Computed values

Formula; Space group; Case; Method; Remark; Result; experiment
manganese monophosphide; Pnma; (001) surface plane, 8.7 Å thick; r2SCAN; doubtful: it includes the strain energy of another functional's geometry; surface energy 1.78 J/m²; -
ScGaAlN3; P3m1; (11-20) surface plane, 4.8 Å thick; PBEsol; -; ionization potential 4.51 eV; -
ordered Mg0.5Zn0.5S0.5Se0.5; P3m1; (11-20) surface plane, 10.1 Å thick; PBE; -; electron affinity 3.61 eV; -
RhAl3; Pm-3m; point defect Al(Rh)[0], 32-site supercell; PBEsol; -; density of states within about 0.4 eV of the Fermi level 0.326 states/eV per atom; -
ordered GaP0.5As0.5; P3m1; (11-20) surface plane, 7.8 Å thick; PBEsol; -; calculated smallest direct gap 1.742 eV; GaP0.5As0.5 (alloy, F-43m): smallest direct gap = 2.04 eV (polycrystal, 1e+17 carriers per cm³, 300 K, electroreflectance)
SnZnSe2; R3m; -; PBE+D3(BJ); -; mean electron effective mass 0.34 electron masses; -
rock-salt rubidium bromide; -; (110) surface plane, 12.4 Å thick; r2SCAN; -; "mean distance to the nearest neighbour 3.400 Å; distance between the film's outermost nuclei 9.687 Å; shortest distance between two atoms 3.374 Å"; -
tantalum monocarbide; -; (110) film, thickness ≈ 8 Å, Nb substituted for the outermost Ta; PBEsol; doubtful; density of states within about 0.2 eV of the Fermi level 0.478 states/eV per atom; -
Ga2AlAs2Sb; P3m1; (11-20) surface plane, 10.3 Å thick; r2SCAN; -; calculated smallest direct gap 1.247 eV; -
ordered InP0.5Sb0.5; P3m1; point defect v(Sb)[0] (site 2 of 2), 32-site supercell; r2SCAN; -; "mean outward shift of the defect site's first shell of neighbours -0.266 Å; largest shift of a host atom 0.558 Å"; -
iron rhodium; -; (110) film, thickness ≈ 8 Å, Ti substituted for the outermost Fe; PBEsol; -; "density of states within about 0.2 eV of the Fermi level 1.027 states/eV per atom; spin polarisation near the Fermi level -35.49 %; largest spin moment on one atom 2.961 μB"; -
3R-molybdenum(IV) sulfide; -; point defect Mo(S)[0] (site 2 of 2), -1% biaxial (0001) strain, 36-atom supercell, Mo-rich conditions; LDA; doubtful: it includes the strain energy of another functional's geometry; formation energy 3.59 eV; -
NaCu4SO3; P3m1; -; PBE; -; density of states within about 0.4 eV of the Fermi level 0.373 states/eV per atom; -
ordered Mg0.25Cd0.25Zn0.5O; Pmm2; point defect In(Cd), 1-in-4 doping, with -3% equibiaxial strain parallel to (100), a {100} plane of the underlying tetragonal lattice; LDA; -; "lattice constant a 3.387 Å; lattice constant b 6.398 Å; lattice constant c 4.461 Å; mean distance from the doped site to its 4 nearest neighbours 2.061 Å; change in volume per atom 0.414 %"; -
CuBiOTe; P4/nmm; (100) surface, 6.1 Å film; MACE-MPA-0 (machine-learned potential); -; surface energy 0.31 J/m²; -
CuPN2; I-42d; (110) surface, 9.3 Å film; PBE+D3(BJ); -; electron affinity 4.01 eV; -